Calculated properties

Q: What does optB88-vdW give for a neutral vacancy on the platinum sublattice (site 2 of 2) in trigonal TaPt<sub>2</sub>S<sub>3</sub>Se<sub>3</sub> in P3m1 (36 atoms per supercell)?
A: The near-Fermi-level density of states (DOS, window half-width ≈ 0.4 eV) is 0.317 states/eV per atom.